Computed values

| compound | symmetry | case | functional | remark | result | experiment |
|---|---|---|---|---|---|---|
| Si3C2 | R-3m | neutral C antisite on the Si site (C_Si) (next to 1 C), cell size N_atoms = 40 | r2SCAN+rVV10 | - | density of states N(E) averaged over approximately E_F ± 0.4 eV 0.107 states/eV per atom | - |
| Li2RhGa | F-43m | Pd substituting for Rh, 1 in 8 | DFT-PBEsol | - | density of states N(E) averaged over approximately E_F ± 0.4 eV 0.344 states/eV per atom | - |
| C40 TaGe2 | - | (0001) facet, 6.8-Å-thick slab | DFT-PBE | - | mean nearest-neighbour distance 2.663 Å; z_max − z_min of the slab's atomic positions 4.887 Å; closest atom–atom distance 2.583 Å | - |
| ordered PdGe0.5Si0.5 | P21/m | (010) facet, 5.2-Å-thick slab | PET-OMAD-S (machine-learned potential) | - | surface formation energy 1.35 J m-2 | - |
| Cu2ZrP2 | P-3m1 | - | DFT-PBEsol | - | volume per atom 15.0 Å^3/atom | - |
| YScTa2O8 | P2 | Hf substituting for Sc, 1 in 4 | hybrid DFT (HSE06) | - | calculated max. energy gap near E_F 5.527 eV; calculated electronic gap between occupied and empty levels 0.000 eV; net spin magnetisation per cell 1 μ_B; maximum site-projected spin moment 0.103 μ_B | - |
| 3C-SiC | F-43m | (110) surface, 4.6 Å film, hydrogen-capped | DFT (LDA) | - | nucleus-to-nucleus film thickness excluding hydrogen atoms 3.043 Å; shortest distance between non-H atoms 1.859 Å | - |
| ordered Sn0.5Ge0.5O2 | Cmmm | (100) facet, 12.9-Å-thick slab | DFT-PBEsol | - | E_vac − E_CBM 7.18 eV | - |
| vacancy-ordered double perovskite Cs2ZrI6 | - | Ba on the Cs site (Ba_Cs), 12.5% Ba-doped | DFT-PBEsol | - | net spin magnetisation per cell 0.999 μ_B; maximum site-projected spin moment 0.223 μ_B | - |
| YN | - | (001) slab, thickness ≈ 7 Å | DFT-PBEsol | - | valence band maximum below the vacuum level 3.22 eV | - |
| CoCu3 | C2/c | (001) facet, 3.5-Å-thick slab | DFT-PBEsol | - | density of states N(E) averaged over approximately E_F ± 0.2 eV 0.918 states/eV per atom; spin polarization near the Fermi level -69.90 %; maximum site-projected spin moment 1.722 μ_B | - |
| ε-TaN | P-62m | (10-10) facet, 7.5-Å-thick slab | revPBE | - | work function Φ 4.21 eV | TaN (phase not stated): work function = 4.3 eV (film, approximate, gate metal) |
| CdI2-type HfS2 | - | nanosheet, 1-layer | DFT-PBEsol | - | valence band maximum below the vacuum level 6.39 eV | - |
| WSSe | R3m | nanosheet, 3L | SevenNet-l3i5+D3(BJ) (machine-learned potential) | - | cleavage energy E_cl 0.61 J m-2 | - |
| BAlNP | Pmc21 | - | DFT-PBEsol | doubtful | relative permittivity ε_r (electronic contribution, averaged over directions) 9.667; mean long-wavelength refractive index 3.109 | - |
| Li4GeS2O2 | Cmcm | - | SevenNet-0+D3(BJ) (machine-learned potential) | doubtful: the cell and its end members may not have kept one structure | enthalpy of mixing ΔH_mix from the Cmcm end members Li4GeO4 and Li4GeS4 91.56 meV per atom | - |